Task: estimate the HSE06 on r2SCAN geometries result for an In atom (bonded to 5 O; to 6 O without the defect; 2.47 Å from the defect) at an O vacancy holding one H (charge -1; as H on metal; the missing O was bonded to 3 In and 1 Zn; nearest metals Zn at 1.6 Å, In at 2.0 Å, In at 2.3 Å, In at 2.5 Å and Ga at 3.6 Å) in InGaZnO4 with an amorphous structure (remark: such values missed their lab check, which had only other elements; a learned potential made the glass; metals trap two of the electrons, and in HSE06 such forms are almost never as stable as charge +1).
Answer: ¹¹⁵In nuclear quadrupole coupling constant (C_Q) -222 MHz